We ran DFT-PBE on fluorite-type CoSi2 (+0.5% axial strain in the [111] direction) (remark: without LO-TO splitting) and found that its highest optical phonon frequency at Γ is 330 cm^-1.
When CdZnSe2 (P3m1) is calculated with Stillinger-Weber (force field), the cell volume per atom is 25.1 Å^3/atom.